Crystal	Case	Method	Remark	Result
elementary step SiCl(ads) + H(ads) → HCl(ads) + Si(ads) on Ru(0001)	-	harmonic transition-state theory on rev-vdW-DF2	this method missed its lab check on barriers; probably too high; only an estimate, as no saddle converged	log₁₀(k_1/s⁻¹), forward step, per site with θ = 1 for each adsorbed reactant, T = 200 °C -6.6; log₁₀(k_1/s⁻¹), forward step, per site with θ = 1 for each adsorbed reactant, T = 300 °C -2.8; log₁₀(k_1/s⁻¹), forward step, per site with θ = 1 for each adsorbed reactant, T = 400 °C -0.1; log10 of the reverse reaction rate per site in s⁻¹ at unit coverages and 300 °C 10.6
low-density amorphous InGaZnO₄ (5.53 g/cm³)	O atom (bonded to 3 Ga; 2.67 Å from the defect) at an O vacancy holding two H (charge 0; as two H on metals; the missing O was bonded to 1 In and 2 Ga; nearest metals Ga at 1.6 Å, In at 2.2 Å, Ga at 2.5 Å, Zn at 2.9 Å and Ga at 3.6 Å)	r2SCAN meta-GGA	such values missed their lab check; a learned potential made the glass	¹⁷O NMR quadrupolar coupling parameter C_Q 5.17 MHz; EFG asymmetry parameter η 0.22
PH₃(ads) → PH₂(ads) + H(ads) on the Mo(110) surface	-	r2SCAN+rVV10//rev-vdW-DF2	the same calculation in rev-vdW-DF2 missed its lab check; no saddle, as the path falls straight to the products; a reactant or product has no intact minimum; further bonds break past the saddle	top of the proposed energy profile, with the gas-phase reactant as the zero of energy -1.91 eV
monoclinic HfO₂(001)/amorphous SiO₂ stack	Hf atom (bonded to 7 O at 2.04 to 2.25 Å; 6.2 Å into the monoclinic HfO2 from the interface) in a stack	HSE06 ΔSCF	atoms' shifts narrowly missed their lab check; one small model of the interface; the frozen core made Hf's shifts 21% too large in test molecules	Hf 4f core-level shift (CLS) referenced to the mean binding energy within the m-HfO₂ layer 0.06 eV
the Σ83 (735)[11-2] symmetric tilt grain boundary in fcc Al	-	r2SCAN meta-GGA	this method missed its lab check	grain boundary energy (γ_gb) 0.665 J m-2; interface excess volume per area 0.46 Å
HfO₂(1̄11) (monoclinic, hydroxylated, 2.3 terminal OH nm⁻² + 2.3 bridging OH nm⁻²)	surface O atom (bonded to 2 Hf, and to Si of the adsorbate; 0.6 Å below the adsorbate-free surface's top heavy atom) beside the adsorbed product of the step O-H* + SiMe3(NMe2) → O-SiMe3* + HNMe2, coverage 0.76 per nm²	r2SCAN ΔSCF on r2SCAN+rVV10 geometries	its lab check passed, but had no case like this; the product may have lower forms	O 1s XPS binding energy referred to the vacuum level of the surface before adsorption and calibrated to a single measured peak 536.08 eV; oxygen 1s core-electron binding energy shift (ΔCEBE) from the same level in the substrate 0.88 eV; initial-state term of ΔE_B(O 1s) relative to the substrate line 0.25 eV; core-hole screening contribution to the O 1s BE shift relative to the substrate signal 0.63 eV
the Σ41 (540)[001] symmetric tilt grain boundary in fcc Au	-	DFT (PBEsol)	the same calculation in r2SCAN missed its lab check; may depend on the cell's size; sensitive to the k-points	GBE (grain boundary energy) 0.332 J m-2
bond cleavage in CH₂OH* yielding CH₂* and OH* on a hexagonal MoSi₂(101̄1) surface terminated by Si atoms	-	r2SCAN+rVV10//rev-vdW-DF2	the same calculation in rev-vdW-DF2 missed its lab check; the surface itself rearranges	transition-state energy relative to the adsorbed reactant 0.84 eV